First-principles data

- bare, unpassivated (0001) surface of the α polymorph of Al2O3, surface Al atom (bonded to 3 O, and to F of the adsorbate; 0.5 Å above the adsorbate-free surface's top heavy atom) beside reacted MoF6 (split into F4Mo (on Al and O) and 2 × F (on Al)), coverage 0.73 per nm²: r²SCAN+rVV10 (remark: other products may be lower) shortest Al–O bond length 1.71 angstrom, Al-O bond length (max) 1.94 angstrom, Al–F(ads) bond length 1.66 angstrom